{"compound": "Si40O40N18C10H14 model of amorphous SiOCN with 11 at.% hydrogen", "system": "reaction Si-O + HCl → Si-Cl + H-O of one molecule with one Si-O bond, at one Si–O–Si linkage of 111°, 1.62 Å breaking bond selected for a low-energy saddle point, target Si bonded to 3 O and 1 N, leaving O to 2 Si", "method": "rev-vdW-DF2 on r2SCAN+rVV10 geometries", "remark": "the same calculation in r2SCAN+rVV10 missed its lab check on reaction energies; the glass is a bond-switching model; the attacked bond doesn't fully break", "energy of reaction from the separated gas molecule and glass, negative when energetically favored [eV]": 0.24}
{"compound": "Ge(110) capped by a monolayer of F, one on each topmost Ge", "system": "etch step (*Ge)(*GeF)2GeF + F(g) → (*GeF)2GeF2 + *Ge• (F• breaking the Ge-Ge back bond), 1.36 nm² surface cell", "method": "HSE06-D3(BJ)//r2SCAN+rVV10 with a ωB97M-V cluster correction", "remark": "not checked against measurements", "reaction energy relative to the separated reactants [eV]": -2.86}
{"compound": "silicon-rich hydrogenated amorphous silicon nitride (SiN:H) with 13% H (modelled as Si52N56H16)", "system": "reaction Si-H + HCl → Si-Cl + H2 of one molecule with one Si-H bond, at one 1.5 Å bond picked for a low transition state and for a low product, with the attacked Si bonded to 1 H, 2 N and 1 Si, and the leaving H to 1 Si", "method": "PBE0-D3(BJ) on r2SCAN+rVV10 geometries", "remark": "the same calculation in r2SCAN+rVV10 missed its lab check on reaction energies; the glass is a bond-switching model", "reaction energy E_rxn (w.r.t. the isolated molecule and bare glass, by-product outgassed, negative if downhill) [eV]": -1.24}
{"compound": "reaction (Cp)* → CHCHCHCHCH* on Co/Si-terminated CoSi2(110)", "method": "RPBE//rev-vdW-DF2", "remark": "not checked against measurements", "reaction energy relative to isolated adsorbed species, without coadsorbate interactions [eV]": -0.03}
{"compound": "Ir(100): cyclo[C(CH2CH)CHCHCHCH]* → cyclo[C(CH2C)CHCHCHCH]* + H*", "method": "r2SCAN+rVV10//rev-vdW-DF2", "remark": "not checked against measurements", "reaction energy relative to isolated adsorbed species, without coadsorbate interactions [eV]": -0.25}
{"compound": "hydroxylated β-Ga2O3(010) surface (5.8 terminal OH nm⁻², 5.8 bridging OH nm⁻²)", "system": "reaction O-H* + GaMe2(OiPr) → O-GaMe(OiPr)* + CH4 (first ligand exchange), 1.37 nm² surface cell", "method": "rev-vdW-DF2//r2SCAN+rVV10", "remark": "not checked against measurements; other bonds change too", "ΔE_rxn from the separated reactants to the adsorbed products, prior to desorption [eV]": -2.19}
{"compound": "a-ZrSiO4", "system": "reaction Si-O + H2 → Si-H + H-O of one molecule with one Si-O bond, one scissile bond (1.61 Å, chosen for a low TS), attacked Si center bound to 4 O, leaving-group O to 1 Si and 1 Zr at 126° to the scissile bond", "method": "r2SCAN+rVV10", "remark": "this method missed its lab check on reaction energies; a learned potential made the glass; the search is unsure in glasses with a metal; the attacked bond doesn't fully break", "energy of reaction from the separated gas molecule and glass, negative when energetically favored [eV]": 0.89}
{"compound": "otherwise passivated Si(110):H surface", "system": "reaction AsH2* + H* → AsH* + H2(g) (elimination from an adsorbed fragment; the group's H leaves with the other site's H) at two bonded surface atoms (Ge-AsH2 and Ge-H), 1.25 nm² supercell", "method": "rev-vdW-DF2//r2SCAN+rVV10", "remark": "not checked against measurements; the path's product lies well above the lowest", "reaction energy to the separated products [eV]": 1.70, "reaction energy to the adsorbed products, before desorption [eV]": 1.63, "desorption energy of the gaseous byproduct [eV]": 0.07}
{"compound": "the reaction cod* + O* → cyclo[CCH2CH2CHCHCH2CH2CH]* + OH* on Rh(100)", "system": "cod: 1,5-cyclooctadiene", "method": "r2SCAN+rVV10//rev-vdW-DF2", "remark": "not checked against measurements", "reaction energy relative to isolated adsorbed species, without coadsorbate interactions [eV]": -0.50}
{"compound": "H-Si(111) surface with each top Si atom singly terminated", "system": "etch step (*Si)2SiBr2 → the surface without it + SiBr2(g) (SiBr2 leaving; once the site has reacted with 1 HBr), 1.15 nm² surface cell", "method": "RPBE//r2SCAN+rVV10", "remark": "not checked against measurements", "reaction energy to the adsorbed products, before desorption [eV]": 1.68}
{"compound": "clean GaP(110)", "system": "etch step *PH2 + *PH → *P + PH3(g) (PH3 forming from PH2 and a neighbouring PH; once the site has reacted with 3 HCl), 1.25 nm² surface cell", "method": "r2SCAN+rVV10", "remark": "not checked against measurements; other bonds change too; the initial surface may have a lower form", "reaction energy (to the separated products, at the best site found) [eV]": 0.93}
{"compound": "bare anatase TiO2(001)", "system": "etch step HBr(g) → Br (on 1 Ti) + H (on 1 O), with the surface's Ti-O parted (HBr splitting its H-Br bond, starting over Ti and O), 1.28 nm² cell", "method": "rev-vdW-DF2//r2SCAN+rVV10", "remark": "not checked against measurements; the surface is metastable, as it has a lower form", "reaction energy relative to the separated reactants [eV]": -2.02}
{"compound": "SiH3Cl* → SiH3* + Cl* elementary reaction on Si-terminated Mo3Si ((110) facet) with an Cl precoverage of 8.9 per nm²", "system": "surface cell area 1.35 nm²", "method": "RPBE//rev-vdW-DF2", "remark": "not checked against measurements; the layer rearranges into a higher form than its reference, and a lower one may exist", "reaction energy relative to isolated adsorbed species, without coadsorbate interactions [eV]": 3.11}
{"compound": "SiCl2N(CH3)2* → N(CH3)2* + SiCl2* on the Si-terminated HfSi(210) surface (b < c < a)", "method": "r2SCAN+rVV10//rev-vdW-DF2", "remark": "not checked against measurements", "reaction energy relative to isolated adsorbed species, without coadsorbate interactions [eV]": 0.52}
{"compound": "the reaction H2O* → OH* + H* on Al/Cu-terminated η2-CuAl(001) (axes b < c < a)", "method": "r2SCAN+rVV10//rev-vdW-DF2", "remark": "not checked against measurements", "reaction energy relative to isolated adsorbed species, without coadsorbate interactions [eV]": -0.74}
{"compound": "SiCl3–Cl bond-breaking step SiCl4* → SiCl3* + Cl* on Si-terminated NiSi2(111) with 3.5 CH3 nm⁻² preadsorbed", "system": "surface cell area 1.15 nm²", "method": "rev-vdW-DF2", "remark": "not checked against measurements", "reaction energy relative to isolated adsorbed species, without coadsorbate interactions [eV]": -0.86}
{"compound": "SiCl2F2* dissociation to SiClF2* + Cl* on the Ti5Si3(0001) surface exposing both Si and Ti", "method": "rev-vdW-DF2", "remark": "not checked against measurements; the program warned about an electronic state", "reaction energy relative to isolated adsorbed species, without coadsorbate interactions [eV]": -1.84}
{"compound": "CuCl (110) surface", "system": "ligand transfer Cl* + Hhfac → hfac* + HCl, which hands hfac to a top Cu atom (originally bonded to 3 Cl), 1.60 nm² surface cell", "method": "ωB97M-V//r2SCAN+rVV10", "remark": "not checked against measurements; the whole slab distorted, so it may not be the real surface", "overall reaction energy for the lowest-energy surface structure found, separated reactants to separated products [eV]": 0.78}
{"compound": "reaction Ru(Me-amd)2(CO)2* → Ru(Me-amd)(CO)2* + Me-amd* on Ru(10-15) precovered with 23.6 B per nm²", "system": "1.69 nm² cell, Me-amd: N,N'-dimethylacetamidinate", "method": "RPBE//rev-vdW-DF2", "remark": "this method puts whole depositions too far uphill; the search may have missed a lower arrangement of the layer", "reaction energy relative to isolated adsorbed species, without coadsorbate interactions [eV]": -3.50}
{"compound": "a-CaMgSi2O6", "system": "reaction Mg-O + HF → Mg-F + H-O of one molecule with one Mg-O bond, lowest of all such bonds tested", "method": "r2SCAN on r2SCAN+rVV10 geometries", "remark": "the same calculation in r2SCAN+rVV10 missed its lab check on reaction energies; a learned potential made the glass; the search is unsure in glasses with a metal; the attacked bond doesn't fully break", "energy of reaction from the separated gas molecule and glass, negative when energetically favored [eV]": -1.71}
{"compound": "the reaction Ta((CH3)3CN)(N(CH3)2)* → Ta(N(CH3)2)* + (CH3)3CN* on Al-terminated Al3Ta(110) precovered with 17.2 Al per nm²", "system": "1.4 nm² cell", "method": "RPBE//rev-vdW-DF2", "remark": "this method puts whole depositions too far uphill; the surface itself rearranges; an adsorbed state may be short-lived", "reaction energy relative to isolated adsorbed species, without coadsorbate interactions [eV]": -0.39}
{"compound": "SiClN(CH3)2* → SiN(CH3)2* + Cl* on the Ni/Si-terminated NiSi(010) surface (lattice parameters b < a < c)", "method": "RPBE//rev-vdW-DF2", "remark": "not checked against measurements", "reaction energy relative to isolated adsorbed species, without coadsorbate interactions [eV]": 0.19}
{"compound": "clean (2×2)-reconstructed AlN(000-1) with aluminum adatoms", "system": "reaction HCl(g) → Cl* + H* (dissociative adsorption; Cl goes to the Al adatom and H to the N rest atom) at an adatom and the nearest rest atom (bare Al and bare N), 1.00 nm² surface cell", "method": "r2SCAN+rVV10", "remark": "not checked against measurements", "reaction energy from separated reactants to product [eV]": -4.27}
{"compound": "SiHI3* → SiI3* + H* on the Si-terminated Mo5Si3(110) surface", "method": "optB88-vdW//rev-vdW-DF2", "remark": "not checked against measurements", "reaction energy relative to isolated adsorbed species, without coadsorbate interactions [eV]": -1.49}
{"compound": "the reaction Ni(cyclo[C(CHCH3)CHCHCHCH])* → Ni* + cyclo[C(CHCH3)CHCHCHCH]* on Ni-terminated δ-Ni2Si(100) (axes b < a < c) precovered with 15.3 Si per nm²", "system": "1.05 nm² cell", "method": "rev-vdW-DF2", "remark": "this method puts whole depositions too far uphill", "reaction energy relative to isolated adsorbed species, without coadsorbate interactions [eV]": 0.06}
{"compound": "reaction of adsorbed CoCl2 with adsorbed hydrogen to form adsorbed CoCl and adsorbed HCl on Co/Si-terminated CoSi(100) carrying 15.4 preadsorbed H atoms per nm²", "system": "surface cell area 1.17 nm²", "method": "r2SCAN+rVV10//rev-vdW-DF2", "remark": "this method puts whole depositions too far uphill; the energy of spin polarization is rev-vdW-DF2's; the program warned about an electronic state; the slab's lower magnetic state isn't used", "reaction energy relative to isolated adsorbed species, without coadsorbate interactions [eV]": 0.81}
{"compound": "the reaction CH3CH2CH2C* → CH3CH2CHC* + H* on Al/Ru-terminated RuAl(110)", "method": "r2SCAN+rVV10//rev-vdW-DF2", "remark": "not checked against measurements; the slab's lower magnetic state isn't used", "reaction energy relative to isolated adsorbed species, without coadsorbate interactions [eV]": -0.04}
{"compound": "reaction Cu(cyclo[CH2CH2CHCHCH2CHCHCH])(hfac)* → Cu(hfac)* + cyclo[CH2CH2CHCHCH2CHCHCH]* on Al/Cu-terminated θ-CuAl2(101)", "system": "hfac: hexafluoroacetylacetonate", "method": "RPBE//rev-vdW-DF2", "remark": "this method puts whole depositions too far uphill; a bond is so stretched that an adsorbate may be little more than its pieces", "reaction energy relative to isolated adsorbed species, without coadsorbate interactions [eV]": -0.66}
{"compound": "N2O* → N2* + O* on Cp-precovered Mo(110) (2.3 Cp/nm²)", "system": "surface cell area 1.75 nm²", "method": "RPBE//rev-vdW-DF2", "remark": "not checked against measurements; an adsorbed state may be short-lived; it may split as it lands", "reaction energy relative to isolated adsorbed species, without coadsorbate interactions [eV]": -2.69}
{"compound": "the reaction SiH2Cl2* → SiHCl2* + H* on Si-terminated NbSi2(10-12) precovered with 13.7 Si per nm²", "system": "1.53 nm² cell", "method": "r2SCAN+rVV10//rev-vdW-DF2", "remark": "not checked against measurements; the surface itself rearranges; the layer has a lower arrangement that the search missed", "reaction energy relative to isolated adsorbed species, without coadsorbate interactions [eV]": -1.12}
{"compound": "clean (110) face of SnO2 in the tetragonal rutile structure", "system": "etch step *SnBr + HBr(g) → *SnBr-Br + H (on 1 O) (HBr splitting its H-Br bond; once the site has reacted with 1 HBr), 1.29 nm² surface cell", "method": "HSE06-D3(BJ)//r2SCAN+rVV10", "remark": "not checked against measurements; other bonds change too; sensitive to the slab's thickness; the product isn't quite the equation's", "product energy relative to the separated reactants [eV]": -0.71}
{"compound": "the reaction cyclo[C(CH2O)CHCHCHCH]* → cyclo[C(CHO)CHCHCHCH]* + H* on Pt(111)", "method": "optB88-vdW//rev-vdW-DF2", "remark": "not checked against measurements", "reaction energy relative to isolated adsorbed species, without coadsorbate interactions [eV]": -0.38}